Calculated properties

La2Ta3O8S2 (Pnnm) was studied in DFT (r2SCAN), where its shear modulus of elasticity equals 70 GPa and its Young's modulus equals 182 GPa.
KYHf3CN4 (P6_3mc) was studied in DFT (r2SCAN), where its shear modulus of elasticity equals 97 GPa and its Young's modulus equals 240 GPa.